RhOCp adsorbed on Rh(100)
functional: rev-vdW-DF2
remark: a bond is so stretched that an adsorbate may be little more than its pieces
shortest bond from adsorbate Rh to surface Rh: 2.58 Å
shortest bond from adsorbate C to surface Rh: 2.10 Å
shortest bond from adsorbate O to surface Rh: 1.89 Å
longest C-C bond length within the adsorbate: 1.49 Å
Rh-H bond length within the adsorbate: 1.95 Å
C-H bond length within the adsorbate: 1.15 Å